DFT results

diamond cubic silicon, Pt substitutional neighboring a C substitutional, charge -1, spin 1/2, about Cs symmetry, nucleus: Si with 3 Si at 2.37 Å and 1 Pt at 2.40 Å, 2.4 Å from the atom with the most spin by DD-PBE0 on HSE06 geometries → net spin on the atom (in its Voronoi cell) 0.172 electrons